When cleavage fracture along a (111) sheet of O_i defects in Cu (space group Fm-3m) (oxygen sheet concentration 4.52/nm², equivalent to 1 in every 4 primitive planar cells, neutral supercell, split at an interlayer distance of 2.06 Å) is calculated with PBEsol on rescaled r²SCAN geometries (remark: not checked against measurements), the segregation energy per O atom from the bulk to the relaxed fracture surface (negative for an embrittler) is -2.03 eV, the relative change in relaxed cleavage energy compared with the pristine crystal is -45.0 % and the relaxed work of separation W_sep (both surfaces combined) is 1.809 J/m².